| Compound | Space group | System | Functional | Result |
|---|---|---|---|---|
| hexagonal SrRuGe3 | P6_3/mmc, no. 194 | (11-20) facet, d_slab = 12.3 Å | PBEsol | surface energy σ 1.2 J m-2 |
| tetragonal zirconium diselenide | P4/nmm, no. 129 | Sb replacing Se (8-fold site), substituted fraction x = 1/16 | r2SCAN+D3(BJ)+SOC | ΔE_sub 2.2 eV |
| tetragonal Ti9ZnIn2 | P4/mmm, no. 123 | neutral O at an interstitial site, 24-atom simulation cell | r2SCAN | max. displacement of host atoms 0.119 Å |
| Mg2PdGa8 | Cmmm | In substituting for Ga (site 1 of 3), 1 in 24 | PBEsol | D(E) averaged from about 0.4 eV below to about 0.4 eV above EF 0.363 states/eV per atom |